Simulation summary

r2SCAN run on Sr3Nb6Cl2F18 in P-3m1 finished: theoretical density = 4.31 g/cc, cohesive energy per atom = 5.35 eV atom⁻¹
r2SCAN run on CoNi3 in #65 finished: theoretical density = 9.22 g/cc, E_compound − E_competing phases = 19 meV per atom, cohesive energy per atom = 4.67 eV atom⁻¹, electronic density of states at the Fermi level N(EF) = 0.98 per eV per atom
r2SCAN run on Ba10CuB5N12 in #123 finished: theoretical density = 4.93 g/cc, E_compound − E_competing phases = 32 meV per atom, cohesive energy per atom = 5.08 eV atom⁻¹
r2SCAN run on K6LiAl3Ge2O12 in #1 finished: theoretical density = 3.12 g/cc, E_compound − E_competing phases = 24 meV per atom, cohesive energy per atom = 4.84 eV atom⁻¹